Q: What does r2SCAN+rVV10 give for C₁₀H₁₅N₃O₂ [P2/c]?
A: The VB1–VB2 splitting is 0.22 eV.

Task: estimate the DFT-HSE06 result for Cl4 F2 Hf1 Rb2 [C2/m].
Answer: theoretical smallest valence-to-conduction band separation at the same k-point 5.71 eV, theoretical band gap with SOC 5.68 eV and theoretical minimum direct band gap with spin-orbit coupling 5.71 eV